Calculated properties

* La$_2$Cu$_2$Si$_3$ (space group Cmcm): r2SCAN Re ε$_r$ at 633 nm wavelength 7.4, Im(ε) at 633 nm 24
* Ca$_2$NbNi$_3$As$_4$ (space group P$\bar{4}$m2): r2SCAN Re ε$_r$ at 633 nm wavelength 4.0, Im(ε) at 633 nm 15
* MoAlP (space group I4mm): r2SCAN Re ε$_r$ at 633 nm wavelength 32, Im(ε) at 633 nm 13
* ScRh2Cu (space group P4/mmm): r2SCAN Re ε$_r$ at 633 nm wavelength 7.7, Im(ε) at 633 nm 20
* ScNiIrZn (space group Pmmm): r2SCAN Re ε$_r$ at 633 nm wavelength -9.4, Im(ε) at 633 nm 33
* Sr2AgAuSb2 (space group P-6m2): r²SCAN+rVV10 Re ε$_r$ at 633 nm wavelength 27, Im(ε) at 633 nm 13
* La$_2$ZnAl (space group Pmm2): r2SCAN Re ε$_r$ at 633 nm wavelength -6.0, Im(ε) at 633 nm 25
* Ba$_3$Zn$_4$Sn$_4$ (space group Immm): r2SCAN Re ε$_r$ at 633 nm wavelength 8.0, Im(ε) at 633 nm 22
* SrAl$_2$Sn$_2$ (space group I4/mmm): r2SCAN Re ε$_r$ at 633 nm wavelength 9.9, Im(ε) at 633 nm 21
* ZnAl$_5$ (space group P4/mmm): r2SCAN Re ε$_r$ at 633 nm wavelength -46, Im(ε) at 633 nm 47
* LaMgAg$_2$Al (space group I$\bar{4}$m2): r2SCAN Re ε$_r$ at 633 nm wavelength -9.2, Im(ε) at 633 nm 13
* LaPd$_2$Sb (space group R$\bar{3}$m): r2SCAN Re ε$_r$ at 633 nm wavelength -2.3, Im(ε) at 633 nm 8.3
* ScIrGe (space group Pnma): r2SCAN Re ε$_r$ at 633 nm wavelength 12, Im(ε) at 633 nm 18
* Pd$_8$Bi$_2$Te (space group C2/m): r2SCAN Re ε$_r$ at 633 nm wavelength -4.7, Im(ε) at 633 nm 19
* YRuGe (space group Pnma): r2SCAN Re ε$_r$ at 633 nm wavelength 3.2, Im(ε) at 633 nm 16
* SrPd$_2$P$_2$ (space group P4/mmm): r2SCAN Re ε$_r$ at 633 nm wavelength 0.48, Im(ε) at 633 nm 10